DFT results

1. bare NiAl(110), surface Ni atom (bonded to 6 Al and 4 Ni, and to I of the adsorbate; 0.2 Å below the adsorbate-free surface's top heavy atom; one of 6 alike) beside reacted SiI4 (split into Si (on Al and Ni) and 4 × I (on Al and Ni)), coverage 1.08 per nm²: r²SCAN on r²SCAN+rVV10 geometries (remark: other products may be lower) ground-state Bader charge of Ni -1.60 e, atoms-in-molecules (AIM) charge on Ni with the core vacancy present and its charge counted -0.79 e, range of initial-state Ni 2p3/2 core-level shifts among like atoms (max − min) 0.09 eV